Computed values

Calculations on a free-standing HfO₂ slab (parent phase: cubic Fm-3m, orientation: (111), cation layers: 3) (bare, held to its symmetry) with HSE06 on r2SCAN+rVV10 geometries (remark: not checked against measurements) yield a bulk energy of the parent phase with respect to monoclinic P21/c bulk of 237.2 meV per cation. With one-shot HSE06 on r2SCAN+rVV10 orbitals and geometries, we obtain for an isolated slab with 4 metal-atom layers built from bulk ferroelectric Pca21 ZrO₂ in the (010) orientation (polar axis c, with 2 H2O taken up on each face per 27 Å² cell) (remark: not checked against measurements) a bulk energy of the parent phase with respect to monoclinic P21/c bulk of 62.4 meV per cation.